Simulation summary

formula, system, theory, remark, result
amorphous InGaZnO4 of low density (5.24 g/cm³), "Ga atom (neighbours O at 1.84, 1.87, 1.92, 2.07 and 2.09 Å; nearest metal Ga at 3.08 Å; 2.52 Å from the defect) at interstitial H (charge +1; as a hydroxyl; nearest metals Ga at 2.4 Å, Ga at 2.5 Å, Ga at 2.5 Å, Ga at 2.6 Å and Zn at 2.8 Å)", HSE06 on r2SCAN geometries, such values missed their lab check; a learned potential made the glass, ⁷¹Ga quadrupolar coupling constant C_Q -19.9 MHz; electric field gradient asymmetry parameter 0.84
Y_i in amorphous Ta36Si14N50, "starting positions at the largest voids, after relaxation, mean over sites", r2SCAN meta-GGA, not checked against measurements; a learned potential made the glass; the glass settled further at some sites, solution energy referenced to bulk Y -2.08 eV
dissociative ionization of gaseous MoO2Cl2(AsH3) to MoO2Cl2⁺ + AsH3 + 2e⁻ by electron impact, -, B2GP-PLYP-D3(BJ)//ωB97X-D3(BJ), not checked against measurements, thermodynamic energy threshold E_thr at 0 K 12.18 eV
"SiMe3(NMe2) adsorbed on Si(100)-(2×1), with one H on each dimer atom", "coverage 0.85 per nm², intact", r2SCAN+rVV10, -, adsorption-induced deformation energy of the surface 0.00 eV; adsorbate contribution to the deformation energy 0.03 eV; adsorbate-surface interaction energy relative to the deformed fragments -0.47 eV; non-local dispersion part of the adsorption energy -0.35 eV
CH2CHCCH2 + O → CH2CCHCH + OH reaction with all species adsorbed on Ir(111), -, rev-vdW-DF2, not checked against measurements, "energy change of the surface reaction, each species adsorbed on its own 0.31 eV"
diamond (carbon), "substitutional tin atom, neutral charge state", PBEsol (partly with r2SCAN force constants) + T-matrix and Boltzmann transport, "the same calculation in r2SCAN missed its lab check; rough, as it's largely extrapolated to long waves; from a small supercell, whose images affect the defect strongly", κ_lat(300 K) at a defect concentration of 1×10²¹ cm⁻³ 112 W/(m·K)
amorphous SiO2 with 4.1 F per nm², "etch step (*O)SiF3 + HCl(g) → *OH + SiClF3(g) (HCl breaking the last Si-O back bond; once the site has reacted with 1 HF), at the Si that starts bonded to F at 1.56, F at 1.57, F at 1.57 and O at 1.61 Å, whose 1.61 Å bond breaks, 1.45 nm² cell", HSE06-D3(BJ)//r2SCAN+rVV10, "one edge is a state of the slab's back; one patch of a glass that a learned potential made; one site of one small amorphous model; the surface is metastable, as it has a lower form", "computed electronic band gap of the thin slab prior to the step, with surface states included 7.62 eV; vacuum-aligned HOMO level of the starting slab -9.85 eV; vacuum-aligned LUMO level of the starting slab -2.23 eV; computed Eg of the thin slab at the TS, surface states included 6.61 eV; computed thin-slab band gap including surface states after the reaction step and removal of any gaseous product 7.56 eV; position of the slab's highest occupied electronic level after the step and loss of any gaseous product (vacuum level set to zero) -9.90 eV"
the gas-phase ion-pair formation e⁻ + Ga(OMe) → Ga⁺ + OCH3⁻ + e⁻, -, CCSD(T)//ωB97X-D3(BJ), not checked against measurements, thermodynamic energy threshold E_thr at 0 K 8.58 eV